Computed values

bare, unpassivated (110) InP, surface P atom (bonded to 3 In, and to Hf of the adsorbate; 0.3 Å below the adsorbate-free surface's top heavy atom) beside the adsorbed product of the step Hf(NMe2)4 → Hf(NMe2)3* + NMe2*, adsorption density 0.68 nm⁻² by r2SCAN+rVV10 (remark: the product may have lower forms) -> shortest bond length P-In 2.51 Å, longest bond length P-In 2.66 Å, bond length P-Hf (to the adsorbate) 2.60 Å